Task: estimate the HSE06-D3(BJ)//r2SCAN+rVV10 result for the reaction O-H* + MoCp2H2 → O-MoH2(C5H5)* + CpH (MoCp2H2 = bis(cyclopentadienyl)dihydridomolybdenum) at a full inhibitor layer of acetylacetone (enol) (bound by Hacac + OH* → C5H7O2* + H2O; 3.6 per nm²), less one molecule per cell, on amorphous Al2O3 film surface with an areal OH density of 7.2/nm² (slab cell with a surface area of 1.11 nm²) (remark: not checked against measurements; an unconfirmed saddle; one patch of a glass that a learned potential made; the slab has a lower form).
Answer: ΔE‡ relative to the separated reactants 2.12 eV, ETS − EIS, with the adsorbed state as initial state (IS) 2.82 eV and increase in TS energy caused by the inhibitor, relative to the uninhibited surface, each at its best site 1.47 eV

Task: estimate the HSE06 (partly with r2SCAN force constants) + T-matrix and Boltzmann transport result for Ca on Ga's site in β-Ga2O3 in C2/m (octahedral Ga site, charge -1, no free-carrier scattering, averaged over directions) (remark: the same calculation in r2SCAN missed its lab check on dopants that give free carriers; the defect's scattering is probably a little low).
Answer: phononic thermal conductivity at 300 K with 1 × 10¹⁷ defects per cubic centimeter 16.2 W/mK, lattice thermal conductivity at 300 K for a defect concentration of 1 × 10¹⁸ cm⁻³ 16.2 W/mK, κL at 300 K with 1 × 10¹⁹ defects/cm³ 16.1 W/mK, phononic thermal conductivity at 300 K with 1 × 10²⁰ defects per cubic centimeter 14.8 W/mK and κL at 300 K with 1 × 10²¹ defects/cm³ 9.96 W/mK